We ran WC on an ordered Cd0.5Zn0.5S(11-20) slab (space group P3m1) (7.9 Å thick film) and found that its VBM depth below vacuum is 6.12 eV.
When a hexagonal Y2O3(11-20) slab (space group P-3m1) (7.3 Å thick film) is calculated with PBE, the VBM depth below vacuum is 4.37 eV.